Task: estimate the r2SCAN result for ordered Rb<sub>1.5</sub>K<sub>0.5</sub>Se [P-4m2, #115] (remark: without LO-TO splitting).
Answer: maximum zone-center phonon frequency (no LO-TO splitting) 117 1/cm

Task: estimate the HSE06 result for La<sub>4</sub>N<sub>2</sub>Te<sub>3</sub> [C2/c, #15].
Answer: average Te-site bond length (first coordination sphere) 3.632 Å

Q: What does PBEsol+DMFT give for HfFe<sub>5</sub> [F-43m, #216] (+3.6% strain along the [110] axis, no transverse cell relaxation)?
A: The calculated band gap is 0.0 eV.

Q: What does PET-OMat-S (machine-learned potential) give for KScIn<sub>2</sub>Br<sub>6</sub> [R3, #146] (remark: without LO-TO splitting)?
A: The maximum zone-center phonon frequency (no LO-TO splitting) is 213 1/cm.

Task: estimate the PBEsol result for L21 TiCo<sub>2</sub>Al (-1% [110] uniaxial strain).
Answer: lowest Γ-point phonon frequency excluding acoustic modes (imaginary reported as negative) 223.8 1/cm

Q: What does MACE-MPA-0 (machine-learned potential) give for Cs<sub>2</sub>SeN<sub>2</sub> [R-3m, #166] (remark: doubtful: it relaxed to a cell whose proportions differ from the given one's by over 8%)?
A: The elastic tensor component C<sub>44</sub> is 4.71 GPa, the ν<sub>H</sub> is 0.353, the longitudinal wave velocity of the polycrystalline aggregate is 2.396 km/s, the isotropic aggregate V<sub>S</sub> is 1.141 km/s and the Θ<sub>D</sub> (elastic) is 118.2 K.

Q: What does HSE12s give for Ag<sub>7</sub>Sn [Fm-3m, #225]?
A: The calculated band gap is 0.0 eV.

Task: estimate the HSE06 result for ordered KCl<sub>0.5</sub>Br<sub>0.5</sub> [P4/mmm, #123].
Answer: calculated band gap 5.9 eV

Task: estimate the SCAN result for Si<sub>2</sub>C<sub>3</sub> [I-4m2, #119] (external pressure of 2.5 GPa).
Answer: calculated band gap 1.5 eV

Q: What does r2SCAN give for Mg<sub>5</sub>S<sub>3</sub>SeTe [Imm2, #44] (remark: without LO-TO splitting)?
A: The maximum zone-center phonon frequency (no LO-TO splitting) is 381 1/cm.

Task: estimate the PBEsol result for CaZn2O3 [Immm].
Answer: lowest Γ-point phonon frequency excluding acoustic modes (imaginary reported as negative) -125.1 1/cm

Q: What does MACE-MPA-0 (machine-learned potential) give for ScPtNiZn [I-4m2, #119]?
A: The VRH shear modulus G is 47.70 GPa, the E<sub>VRH</sub> is 129.0 GPa, the elastic tensor component C<sub>11</sub> is 181.5 GPa, the elastic tensor component C<sub>12</sub> is 109.2 GPa, the elastic tensor component C<sub>13</sub> is 136.2 GPa and the elastic tensor component C<sub>33</sub> is 194.3 GPa.